compound, space group, method, result
BiYCaSe4, "P2/m, no. 10", HSE, calculated min. direct gap 2.01 eV
Ag2CdSiTe4, I-42m, the RPA on the volume (on r2SCAN's orbitals), volume in the random-phase approximation 31.10 Å³ per atom
CoAgF6, "P-1, no. 2", r2SCAN+U, bulk modulus 28 GPa
calcium ferrite-type CaAl2O4, "Pnma, no. 62", HSE, calculated min. direct gap 6.75 eV
rhombohedral bismuth iron oxide, -, G₀W₀@HSE06, "minimum direct quasiparticle gap within a single spin channel (G_0W_0, HSE06 starting point) 3.99 eV; CBM spin splitting ΔE_CBM (G₀W₀/HSE06) 0.00 eV; G0W0 quasiparticle band gap with an HSE06 starting point 3.88 eV; VBM exchange splitting ΔEex (G₀W₀/HSE06) 0.00 eV"
SnGa2CaN4(103), "I-42m, no. 121", r²SCAN, surface energy 1.43 J/m²
Na4Ba3P4, Immm, r2SCAN+rVV10, D_calc 3.69 g cm⁻³; E_hull (compound itself excluded from the hull) -4 meV atom⁻¹; cohesion energy 3.22 eV/atom
WZrO4(112), "I41/amd, no. 141", r²SCAN, E_vac − E_VBM 4.60 eV